DFT results

## bare Si(100), with buckled dimers (p(2×2)) versus methylated amorphous SiO2 (a model of SiOCH), with 2.8 Si-CH3 and 1.4 OH per nm², initial uptake of B2H6 with no inhibitor, precursor gas at 10 Pa
transition-state theory on r²SCAN+rVV10 (no better than guessing on published processes) results
remark: this method missed its lab check on sticking probabilities; first steps on ideal surfaces, not a film's selectivity; one patch of a glass that a learned potential made; the limits are for a further step that takes 1 s or no time; the slab may have a lower form; this approach missed its lab check on selectivity; uptake on bare Si may be too low
lower-limit uptake-rate ratio of bare silicon to SiOCH at 500 °C (log10 scale): 4.5
lower-limit uptake-rate ratio of bare silicon to SiOCH at 600 °C (log10 scale): 2.5
upper bound on log10 of the ratio of the uptake rate on bare Si to that on SiOCH at 500 °C: 6.6
upper bound on log10 of the ratio of the uptake rate on bare Si to that on SiOCH at 600 °C: 5.8